First-principles data

| crystal | case | method | remark | n(gauche) for the tail bonds [per cell] | average number of molecule–surface bonds [per molecule] | bond length ⟨r(O_mol–Al_surf)⟩ [Å] |
|---|---|---|---|---|---|---|
| clean (11̄02) facet of α-phase Al₂O₃ | ordered monolayer of the phosphonic acid C10H6F17O3P (R-PO(OH)2 → RPO3H* + H*, R = 1H,1H,2H,2H-perfluorodecyl, H* on a surface anion), 2.74 molecules per nm², 2 per cell | rev-vdW-DF2 | protons moved, so the layer isn't quite the equation's product | 0 | 2 | 1.83 |